Computed values

According to GGA-PBEsol, LiSrN [P42/mmc, No. 131] has a lowest optical phonon at the zone centre (negative if imaginary) of 118.7 cm⁻¹. At the GGA-PBEsol level, Zr2RuSi2 [Immm, No. 71] ([001] axis strained uniaxially by +0.5%) shows a lowest optical phonon at the zone centre (negative if imaginary) of 146.7 cm⁻¹.